Computed values

## amorphous oxide with a metal composition of In:Ga:Zn = 3:1:1, O atom (bonded to 2 In and 1 Ga at 1.88 to 2.18 Å), defect-free, quenched sample 3
r2SCAN meta-GGA results
remark: such values missed their lab check; a learned potential made the glass
nuclear quadrupole coupling constant C_Q of ¹⁷O: 3.82 MHz
electric-field-gradient (EFG) asymmetry η: 0.66

## amorphous In-Ga-Zn oxide (In:Ga:Zn = 3:1:2), O atom (bonded to 1 In, 1 Ga and 1 Zn; 3.22 Å from the defect) at interstitial H (charge -1; as a hydroxyl; nearest metals Ga at 2.3 Å, In at 2.7 Å, In at 2.7 Å, Zn at 3.1 Å and In at 3.2 Å)
LAK on r2SCAN geometries results
remark: such values missed their lab check; a learned potential made the glass; metals trap two of the electrons, and in HSE06 such forms are almost never as stable as charge +1; includes a lasting rearrangement of the glass
nuclear quadrupole coupling constant C_Q of ¹⁷O: 3.11 MHz

## amorphous form of In2O3, O atom (bonded to 4 In; 2.67 Å from the defect) at an O vacancy holding two H (charge +2; as one H on metal and a hydroxyl; the missing O was bonded to 4 In; nearest metals In at 2.0 Å, In at 2.1 Å, In at 2.7 Å, In at 2.8 Å and In at 3.8 Å)
HSE06 on r2SCAN geometries results
remark: such values missed their lab check; a learned potential made the glass
nuclear quadrupole coupling constant C_Q of ¹⁷O: -2.52 MHz

## amorphous In-Ga-O with In:Ga = 3:1, O atom (bonded to 4 In; 2.80 Å from the defect) at interstitial H (charge -1; as H on metal; nearest metals In at 1.8 Å, In at 2.2 Å, In at 2.5 Å, In at 3.0 Å and In at 3.1 Å)
LAK on r2SCAN geometries results
remark: such values missed their lab check; a learned potential made the glass; usually not the lowest form at this charge
nuclear quadrupole coupling constant C_Q of ¹⁷O: 4.14 MHz

## amorphous InGaZnO4, O atom (bonded to 2 In, 1 Ga and 1 Zn at 1.86 to 2.34 Å), defect-free, quenched sample 1
HSE06 on r2SCAN geometries results
remark: such values missed their lab check; a learned potential made the glass
nuclear quadrupole coupling constant C_Q of ¹⁷O: -3.25 MHz

## amorphous oxide with a metal composition of In:Ga:Zn = 10:1:1, O atom (bonded to 2 In and 1 Ga; 2.34 Å from the defect) at an O vacancy holding two H (charge +2; as one H on metal and a hydroxyl; the missing O was bonded to 2 In, 1 Ga and 1 Zn; nearest metals In at 2.1 Å, Zn at 2.2 Å, In at 2.2 Å, Ga at 2.4 Å and Ga at 3.7 Å)
r2SCAN meta-GGA results
remark: such values missed their lab check; a learned potential made the glass
nuclear quadrupole coupling constant C_Q of ¹⁷O: 4.37 MHz
electric-field-gradient (EFG) asymmetry η: 0.67

## amorphous In-Ga-O with In:Ga = 2:1, O atom (neighbours In at 2.14 Å (which has 7 O), In at 2.15 Å (5 O), In at 2.21 Å (6 O), In at 2.41 Å (6 O); 2.91 Å from the defect) at an O vacancy holding two H (charge 0; as two H on metals; the missing O was bonded to 4 In; nearest metals In at 2.1 Å, In at 2.2 Å, In at 2.6 Å, In at 2.6 Å and In at 3.5 Å)
LAK on r2SCAN geometries results
remark: such values missed their lab check; a learned potential made the glass
nuclear quadrupole coupling constant C_Q of ¹⁷O: 3.67 MHz
electric-field-gradient (EFG) asymmetry η: 0.31

## amorphous oxide with a metal composition of In:Ga:Zn = 2:1:2, O atom (bonded to 2 In, 1 Ga and 1 Zn; 3.84 Å from the defect) at an O vacancy (charge 0; the missing O was bonded to 1 In and 2 Ga; nearest metals Ga at 1.2 Å, In at 1.9 Å, Ga at 2.1 Å, Ga at 3.3 Å and Zn at 3.4 Å)
r2SCAN meta-GGA results
remark: such values missed their lab check; a learned potential made the glass; it may ionize in a larger cell
nuclear quadrupole coupling constant C_Q of ¹⁷O: 3.19 MHz
electric-field-gradient (EFG) asymmetry η: 0.38

## amorphous oxide with a metal composition of In:Ga:Zn = 5:1:6, O atom (bonded to 3 In; to 4 In without the defect; 2.70 Å from the defect) at an O vacancy (charge +2; the missing O was bonded to 4 In; nearest metals In at 1.8 Å, In at 2.2 Å, In at 2.2 Å, In at 2.8 Å and In at 3.6 Å)
r2SCAN meta-GGA results
remark: such values missed their lab check; a learned potential made the glass; includes a lasting rearrangement of the glass
nuclear quadrupole coupling constant C_Q of ¹⁷O: 4.66 MHz
electric-field-gradient (EFG) asymmetry η: 0.46

## amorphous form of Ga2O3, O atom (bonded to 3 Ga; 2.88 Å from the defect) at an O vacancy holding one H (charge +1; as H on metal; the missing O was bonded to 3 Ga; nearest metals Ga at 1.8 Å, Ga at 1.8 Å, Ga at 2.6 Å, Ga at 3.1 Å and Ga at 3.4 Å)
HSE06 on r2SCAN geometries results
remark: such values missed their lab check; a learned potential made the glass
nuclear quadrupole coupling constant C_Q of ¹⁷O: 6.69 MHz

## amorphous oxide with a metal composition of In:Ga:Zn = 1:3:6, O atom (bonded to 2 Ga; 3.89 Å from the defect) at an O vacancy (charge +2; the missing O was bonded to 1 Ga and 2 Zn; nearest metals Ga at 1.8 Å, Zn at 2.6 Å, Zn at 3.0 Å, Zn at 3.3 Å and Zn at 3.5 Å)
LAK on r2SCAN geometries results
remark: such values missed their lab check; a learned potential made the glass; includes a lasting rearrangement of the glass
nuclear quadrupole coupling constant C_Q of ¹⁷O: -4.90 MHz

## amorphous In-Ga-Zn oxide (In:Ga:Zn = 1:1:2), O atom (bonded to 2 In and 1 Zn; to 2 In and 2 Zn without the defect; 2.21 Å from the defect) at an O vacancy (charge +2; the missing O was bonded to 1 In and 3 Zn; nearest metals In at 2.1 Å, Zn at 2.3 Å, Zn at 2.5 Å, Zn at 2.8 Å and Ga at 3.4 Å)
HSE06 on r2SCAN geometries results
remark: such values missed their lab check; a learned potential made the glass; the sign means little, as η is near 1
nuclear quadrupole coupling constant C_Q of ¹⁷O: -3.80 MHz